PBEsol gives the band of the rock of CH3 bonded to N (mixed with the rock of CH3 bonded to C; the higher in wavenumber of 2 such; 3 modes per cell) at the reacting site before the step O-H* + O-Hf(NEtMe)3* → (O)2Hf(NEtMe)2* + HNEtMe (earlier: Hf(NEtMe)4 binds at O-H and loses NEtMe as HNEtMe) on a-SiO2 surface at a coverage of 4.1 OH/nm² (1.5 nm² supercell) (remark: not checked against measurements; one small patch, and a learned potential made the glass; rough, from few k-points) a sum of the two in-plane components of the infrared intensity per cell of 190 km/mol.